With DFT-LDA, we obtain for a neutral antimony monovacancy (V_Sb) (site 2 of 2) in Pd₂MnTiSb₂ [R3m, no. 160] (24 atoms per supercell) a mean outward relaxation of the nearest neighbours around the defect of -0.016 angstrom and a maximum atomic displacement in the host lattice of 0.065 angstrom.

With GGA-PBE, we obtain for a neutral germanium-on-tin antisite defect (Ge_Sn) in ordered Sn₁.₅Ge₁.₅N₄ [R3, no. 146] (28 atoms per supercell) a mean outward relaxation of the nearest neighbours around the defect of -0.167 angstrom and a maximum atomic displacement in the host lattice of 0.193 angstrom.

Calculations on a neutral sulfur monovacancy (V_S) (next to 3 In) in ordered In₀.₂₅Ga₀.₇₅Se₀.₅S₀.₅ [P3m1, no. 156] (32 atoms per supercell) with PBE+D3(BJ) yield a mean outward relaxation of the nearest neighbours around the defect of -0.234 angstrom and a maximum atomic displacement in the host lattice of 0.237 angstrom.

With GGA-PBE, we obtain for a neutral germanium-on-silicon antisite defect (Ge_Si) (site 2 of 10) in Ge₂Si₅ [Cm, no. 8] (42 atoms per supercell) a mean outward relaxation of the nearest neighbours around the defect of 0.042 angstrom and a maximum atomic displacement in the host lattice of 0.043 angstrom.

Calculations on a neutral selenium monovacancy (V_Se) (site 1 of 4) in HfSSe [P3m1, no. 156] (36 atoms per supercell) with PBE+D3(BJ) yield a mean outward relaxation of the nearest neighbours around the defect of 0.320 angstrom and a maximum atomic displacement in the host lattice of 0.344 angstrom.

Calculations on a neutral silicon monovacancy (V_Si) (site 1 of 5) in Sn₃Ge₄Si₅ [P3m1, no. 156] (36 atoms per supercell) with GGA-PBEsol yield a mean outward relaxation of the nearest neighbours around the defect of -0.309 angstrom and a maximum atomic displacement in the host lattice of 0.637 angstrom.

Calculations on a neutral germanium monovacancy (V_Ge) (next to 4 Si) in SnGeSi [P3m1, no. 156] (24 atoms per supercell) with r²SCAN yield a mean outward relaxation of the nearest neighbours around the defect of -0.624 angstrom and a maximum atomic displacement in the host lattice of 2.184 angstrom.

Calculations on a neutral aluminum-on-europium antisite defect (Al_Eu) in Al₂Eu [Fd3̄m, no. 227] (24 atoms per supercell) with GGA-PBEsol yield a mean outward relaxation of the nearest neighbours around the defect of -0.020 angstrom and a maximum atomic displacement in the host lattice of 0.132 angstrom.

With GGA-PBEsol, we obtain for a neutral nitrogen monovacancy (V_N) (next to 1 Ge and 2 Hf) in Hf₃Ge₃N₈ [R3, no. 146] (28 atoms per supercell) a mean outward relaxation of the nearest neighbours around the defect of -0.162 angstrom and a maximum atomic displacement in the host lattice of 0.266 angstrom.

With GGA-PBE, we obtain for a neutral arsenic monovacancy (V_As) (site 3 of 3) in ordered Ga₀.₅Al₀.₅As₀.₇₅Sb₀.₂₅ [R3m, no. 160] (32 atoms per supercell) a mean outward relaxation of the nearest neighbours around the defect of -0.182 angstrom and a maximum atomic displacement in the host lattice of 0.580 angstrom.

With GGA-PBEsol, we obtain for a neutral arsenic monovacancy (V_As) in ordered InP₀.₅As₀.₅ [P4̄m2, no. 115] (32 atoms per supercell) a mean outward relaxation of the nearest neighbours around the defect of -0.346 angstrom and a maximum atomic displacement in the host lattice of 0.470 angstrom.

With GGA-PBEsol, we obtain for a neutral gallium monovacancy (V_Ga) in InAlGaN₃ [P3m1, no. 156] (24 atoms per supercell) a mean outward relaxation of the nearest neighbours around the defect of 0.116 angstrom and a maximum atomic displacement in the host lattice of 0.128 angstrom.